At the PBEsol+SOC level, a neutral V_{Al} center in Pt₇Al (Fm3̄m) (32-atom cell) shows a N(E) within ~0.4 eV of E_F of 0.980 states/eV per atom.

At the r²SCAN+SOC level, a neutral Ga vacancy in BaZnGa (P63/mmc) (24-atom cell) shows a N(E) within ~0.4 eV of E_F of 0.734 states/eV per atom.

At the GGA-PBEsol level, a Nb_{Rh} center in PdRhSe₃ (R3̄) (1 in 6) shows a N(E) within ~0.4 eV of E_F of 0.561 states/eV per atom.

At the GGA-PBEsol level, Zr₂VCu₃ (R3̄m) shows a N(E) within ~0.4 eV of E_F of 1.086 states/eV per atom, a spin polarization ratio near the Fermi energy of 1.03 %, a Voigt–Reuss–Hill shear modulus of 54.08 GPa, a modulus of elasticity (Hill average) of 143.5 GPa, an elastic stiffness coefficient c11 of 200.6 GPa and an elastic stiffness coefficient c12 of 115.3 GPa.

According to BEEF-vdW, a neutral Ta vacancy in Ta2Nb3Ru5 (P2/m) (30-atom cell) has a N(E) within ~0.4 eV of E_F of 0.729 states/eV per atom.

According to r²SCAN+SOC, a Ge_{Ga} center in Hf₅Ga (Cmmm) (1 in 6) has a N(E) within ~0.4 eV of E_F of 0.960 states/eV per atom.

According to rev-vdW-DF2, a neutral V_{Sc} center (site 3 of 3) in Sc₅PtNi₄ (P4/mmm) (40-atom cell) has a N(E) within ~0.4 eV of E_F of 0.668 states/eV per atom.

According to optB86b-vdW, a P_{B} center in AlB₂ (P6/mmm) (1 in 48) has a N(E) within ~0.4 eV of E_F of 0.134 states/eV per atom.

At the HSE level, a Pt_{Cu} center in YbPdCu₄ (F4̄3m) (1 in 16) shows a N(E) within ~0.4 eV of E_F of 0.287 states/eV per atom.

At the r²SCAN level, a neutral Sc vacancy (site 1 of 3) in Sc2Rh3Ga (P-3m1) (36-atom cell) shows a N(E) within ~0.4 eV of E_F of 0.301 states/eV per atom.

At the r²SCAN level, a neutral S_{Au} center in V₄AuC₂S (P6̄m2) (32-atom cell) shows a N(E) within ~0.4 eV of E_F of 0.622 states/eV per atom.

At the HISS level, ZrRhAl₂ (P4/mmm) shows a N(E) within ~0.4 eV of E_F of 0.415 states/eV per atom.

According to GGA-PBEsol, a neutral Se-on-C antisite in La4CSe3 (P2/c) (32-atom cell) has a N(E) within ~0.4 eV of E_F of 0.430 states/eV per atom.

At the mBEEF level, a Co_{Ir} center in IrSn₂ (Fm3̄m) (1 in 8) shows a N(E) within ~0.4 eV of E_F of 0.440 states/eV per atom.

According to r²SCAN+rVV10, a neutral Cu vacancy in AgCu2Zn3 (P4/mmm) (24-atom cell) has a N(E) within ~0.4 eV of E_F of 0.249 states/eV per atom.

According to TPSS, a neutral Nb_{Sc} center in Sc₂NbB₆ (P6/mmm) (27-atom cell) has a N(E) within ~0.4 eV of E_F of 0.118 states/eV per atom.

At the GGA-PBEsol level, a Pb_{Ta} center in HfTiTa₂Ge₂ (I4mm) (1 in 10) shows a N(E) within ~0.4 eV of E_F of 0.514 states/eV per atom.

According to r²SCAN+SOC, a neutral Al vacancy in PtAlO4 (I41md) (24-atom cell) has a N(E) within ~0.4 eV of E_F of 0.544 states/eV per atom.

At the GGA-PBEsol level, a neutral Zn vacancy in Sr4Zn (Pm-3m) (35-atom cell) shows a N(E) within ~0.4 eV of E_F of 1.373 states/eV per atom.

At the GGA-PBEsol level, a Cu_{Au} center in NbAu₂ (Cmcm) (1 in 24) shows a N(E) within ~0.4 eV of E_F of 0.641 states/eV per atom.

According to BEEF-vdW, a Ta_{Ni} center in Ni₂B (I4/mcm) (1 in 16) has a N(E) within ~0.4 eV of E_F of 0.531 states/eV per atom.

At the r²SCAN level, Nb substituting for Bi in La2BiO2 (I4/mmm) (1 in 5) shows a N(E) within ~0.4 eV of E_F of 0.322 states/eV per atom.

According to GGA-PBEsol, an Al_{Mg} center (site 6 of 6) in Mg₄YCu (Cmmm) (1 in 32) has a N(E) within ~0.4 eV of E_F of 0.531 states/eV per atom.

According to r²SCAN, a S_{P} center (site 1 of 2) in TiP-type ZrP (1 in 16) has a N(E) within ~0.4 eV of E_F of 0.316 states/eV per atom.

At the r²SCAN+D3(BJ) level, a Te_{Se} center (next to 3 Mo) in NbMo₃S₄Se₄ (Pmm2) (1 in 8) shows a N(E) within ~0.4 eV of E_F of 0.317 states/eV per atom.

At the BEEF-vdW level, a neutral V_{Sr} center in SrRhGe₃ (I4mm) (25-atom cell) shows a N(E) within ~0.4 eV of E_F of 0.472 states/eV per atom.

At the optPBE-vdW level, Sn substituting for Ni in Ti3NiS6 (P-31c) (1 in 4) shows a N(E) within ~0.4 eV of E_F of 0.478 states/eV per atom.

At the HSE level, a neutral V_{Hf} center (7-fold site) in Hf₅Sn₄ (P6₃/mcm) (36-atom cell) shows a N(E) within ~0.4 eV of E_F of 0.468 states/eV per atom.

At the GGA-PBEsol level, a Zr_{Hf} center (site 1 of 3) in Hf₅Rh₄Zn (P4/mmm) (1 in 20) shows a N(E) within ~0.4 eV of E_F of 0.746 states/eV per atom.

At the GGA-PBEsol level, a Hf_{Ca} center in CaY₃ (P6₃/mmc) (1 in 6) shows a N(E) within ~0.4 eV of E_F of 1.661 states/eV per atom.

At the BEEF-vdW level, a neutral V_{La} center in LaCu₂O₄ (I4₁/a) (28-atom cell) shows a N(E) within ~0.4 eV of E_F of 0.326 states/eV per atom, a spin polarization ratio near the Fermi energy of 9.36 %, a cell spin magnetic moment of 0.757 μ_B and a largest atomic spin magnetic moment of 0.080 μ_B.

According to r²SCAN+SOC, Ca2MgCu4Si3 (P-4m2) has a N(E) within ~0.4 eV of E_F of 0.366 states/eV per atom.